Sr4MnF10 in I4/m
functional: r2SCAN+U
stiffness coefficient c11: 134 GPa
stiffness coefficient c12: 55.6 GPa
stiffness coefficient c13: 51.3 GPa
stiffness coefficient c33: 141 GPa
stiffness coefficient c44: 19.2 GPa
stiffness coefficient c66: 31.9 GPa

Mo2NiRh6 in C2/m
functional: r²SCAN
computed band gap Eg: 0.00 eV